Within PET-OMat-S (machine-learned potential), Fe4CoNi in Pm (+6.75% shear strain between [100] and [010]) is found to have an energy relative to the unstrained cell of 10.39 meV/atom and a shear stress of 4.266 GPa. Sr₂TiSnO₆ in Fm3̄m (+2% biaxial strain parallel to (001), zero out-of-plane strain) was studied in SevenNet-l3i5 (machine-learned potential), where its energy relative to the unstrained cell equals 11.35 meV/atom and its mean in-plane stress, positive in tension equals 6.610 GPa. Within GFN1-xTB (tight binding), an atomically thin sheet of MoSSe (isotropic in-plane strain of +4.8%) is found to have an energy relative to the unstrained cell of 43.04 meV/atom and a mean in-plane stress, positive in tension of 4.161 N/m. Ga₂InP₂As in Imm2 (-0.8% uniaxial deformation along [100]) was studied in DFT-PBEsol, where its energy relative to the unstrained cell equals 0.498 meV/atom and its uniaxial stress, positive in tension equals -0.891 GPa. Within PET-MAD-S 1.6 (machine-learned potential), Ta₂O₅ in Cmmm (-2% equibiaxial strain in (100)) is found to have an energy relative to the unstrained cell of 17.38 meV/atom and a mean in-plane stress, positive in tension of -10.32 GPa. SiO₂ in C2 (-1% uniaxial deformation along [010]) was studied in optB88-vdW, where its energy relative to the unstrained cell equals 0.345 meV/atom and its uniaxial stress, positive in tension equals -0.626 GPa. ZrO₂ in Pca2₁ (+1.5% uniaxial deformation along [010]) was studied in rigid-ion Morse (force field), where its energy relative to the unstrained cell equals 3.253 meV/atom and its uniaxial stress, positive in tension equals 6.151 GPa. Ca₂Si₃C in R32 (under uniaxial strain of +2.4% in the [11̄00] direction, other dimensions fixed) was studied in PET-MAD-S 1.6 (machine-learned potential), where its energy relative to the unstrained cell equals 4.111 meV/atom and its uniaxial stress, positive in tension equals 3.011 GPa. Within SevenNet-l3i5 (machine-learned potential), SnGeSi2O8 in Imm2 (-1.2% biaxial strain in the (100) plane) is found to have an energy relative to the unstrained cell of 5.170 meV/atom and a mean in-plane stress, positive in tension of -7.373 GPa. BaNi₂P₂O₈ in R3̄ (+1.5% biaxial strain parallel to (101̄0), zero out-of-plane strain) was studied in SevenNet-0 (machine-learned potential), where its energy relative to the unstrained cell equals 2.478 meV/atom and its mean in-plane stress, positive in tension equals 2.053 GPa. NaFeO2 in C2/m (-2% biaxial strain in the (001) plane) was studied in CHGNet 0.3.0+D3(BJ) (machine-learned potential) (remark: doubtful), where its energy relative to the unstrained cell equals 5.908 meV/atom and its mean in-plane stress, positive in tension equals -4.687 GPa. Al3InP4 in Amm2 (+2.25% uniaxial strain along [100]) was studied in PET-OMat-S (machine-learned potential), where its energy relative to the unstrained cell equals 3.649 meV/atom and its uniaxial stress, positive in tension equals 2.340 GPa. Sn₅SiGe₆ in P31m (+2% biaxial strain parallel to (0001), zero out-of-plane strain) was studied in PW91, where its energy relative to the unstrained cell equals 8.246 meV/atom and its mean in-plane stress, positive in tension equals 2.264 GPa. ordered PbS₀.₇₅Se₀.₂₅ in R3̄m (under uniaxial strain of -2.4% in the [0001] direction, other dimensions fixed) was studied in DFT-PBE, where its energy relative to the unstrained cell equals 3.900 meV/atom and its uniaxial stress, positive in tension equals -1.887 GPa. LaYSc₂O₆ in P3̄m1 (+3% equibiaxial strain in (101̄0)) was studied in MACE-MPA-0 (machine-learned potential), where its energy relative to the unstrained cell equals 15.73 meV/atom and its mean in-plane stress, positive in tension equals 5.598 GPa. ordered Hf₀.₇₅Ti₀.₂₅N in R3̄m (+1% equibiaxial strain in (0001)) was studied in PET-MAD-S 1.6 (machine-learned potential), where its energy relative to the unstrained cell equals 2.579 meV/atom and its mean in-plane stress, positive in tension equals 3.626 GPa. Within PET-OMat-S (machine-learned potential), Ni₂Cu₃Al₂ in R3m (-2% equibiaxial strain in (0001)) is found to have an energy relative to the unstrained cell of 7.756 meV/atom and a mean in-plane stress, positive in tension of -5.221 GPa. Within DFT-PBEsol, YGa₂AlN₄ in Pm (+0.8% equibiaxial strain in (001)) is found to have an energy relative to the unstrained cell of 1.091 meV/atom and a mean in-plane stress, positive in tension of 2.020 GPa. Within MACE-MPA-0 (machine-learned potential), Ta₂W₂Mo in Fmm2 (under uniaxial strain of -2.4% in the [001] direction, other dimensions fixed) is found to have an energy relative to the unstrained cell of 13.21 meV/atom and a uniaxial stress, positive in tension of -10.90 GPa. zinc-blende GaSb in F-43m (+1% uniaxial strain along [001]) was studied in DFT-PBEsol, where its energy relative to the unstrained cell equals 0.411 meV/atom and its uniaxial stress, positive in tension equals 0.548 GPa. Within rigid-ion Morse (force field), MgAl₂O₄ in Imma (+2.4% equibiaxial strain in (010)) is found to have an energy relative to the unstrained cell of 14.02 meV/atom and a mean in-plane stress, positive in tension of 10.01 GPa. Within DFT-r2SCAN, BaSrTi2O6 in Fm-3m (+1.5% biaxial strain in the (001) plane, other dimensions held) is found to have an energy relative to the unstrained cell of 6.771 meV/atom and a mean in-plane stress, positive in tension of 6.057 GPa. ordered Mg₀.₅Cd₀.₅S in R3m (-3% equibiaxial strain in (101̄0)) was studied in MACE-MPA-0 (machine-learned potential), where its energy relative to the unstrained cell equals 10.06 meV/atom and its mean in-plane stress, positive in tension equals -2.152 GPa. Within GFN1-xTB (tight binding), GaAlP2 in P-4m2 (+1.5% uniaxial strain along [100]) is found to have an energy relative to the unstrained cell of 1.507 meV/atom and a uniaxial stress, positive in tension of 1.464 GPa. A sheet of CdPSe3 (+4% biaxial strain in its plane) was studied in PET-MAD-S 1.6+D3(BJ) (machine-learned potential), where its energy relative to the unstrained cell equals 23.50 meV/atom and its mean in-plane stress, positive in tension equals 2.374 N/m. ordered Mg₀.₅Cd₀.₅Te in P4̄m2 (+2.4% uniaxial deformation along [001]) was studied in SevenNet-l3i5 (machine-learned potential), where its energy relative to the unstrained cell equals 1.267 meV/atom and its uniaxial stress, positive in tension equals 0.493 GPa. Within DFT-PBE, ordered Sc₀.₅Ga₀.₂₅Al₀.₂₅N in Cm (-1.5% equibiaxial strain in (001)) is found to have an energy relative to the unstrained cell of 6.108 meV/atom and a mean in-plane stress, positive in tension of -6.258 GPa. CoCuAl3 in P3m1 (+2% biaxial strain in the (11-20) plane, other dimensions held) was studied in CHGNet 0.3.0 (machine-learned potential), where its energy relative to the unstrained cell equals 7.568 meV/atom and its mean in-plane stress, positive in tension equals 4.179 GPa. Within MACE-MPA-0 (machine-learned potential), ordered Ta₀.₅Nb₀.₅N in Ama2 (+1.6% equibiaxial strain in (100)) is found to have an energy relative to the unstrained cell of 13.74 meV/atom and a mean in-plane stress, positive in tension of 12.36 GPa. Within MACE-MPA-0 (machine-learned potential), lacunar spinel Mo₄AlS₈ in F4̄3m (+1.5% equibiaxial strain in (001)) is found to have an energy relative to the unstrained cell of 3.595 meV/atom and a mean in-plane stress, positive in tension of 2.060 GPa. Within MACE-MPA-0 (machine-learned potential), Hf₄ZrC₄O in R3m (+1.6% uniaxial deformation along [11̄00]) is found to have an energy relative to the unstrained cell of 4.091 meV/atom and a uniaxial stress, positive in tension of 6.445 GPa. Within rev-vdW-DF2, 3R-MoS2 in R3m (+1.5% biaxial strain in the (0001) plane) is found to have an energy relative to the unstrained cell of 6.469 meV/atom and a mean in-plane stress, positive in tension of 3.861 GPa.